Simulation summary

Compound	Theory	Result
Pm-3m YbIn(100)/P63/mmc Ti2AlC(0001) interface, fit 2	r2SCAN+rVV10	interfacial work of separation 3.20 J/m²; d_min (film–substrate) 2.81 Å; contact potential difference -0.778 eV
Fm-3m PbS(110) on Fd-3m Lu2Sn2O7(110)	r2SCAN+rVV10 with HSE06 band edges	valence-band offset (PbS minus Lu2Sn2O7) 3.49 eV; conduction-band offset (PbS minus Lu2Sn2O7) -0.519 eV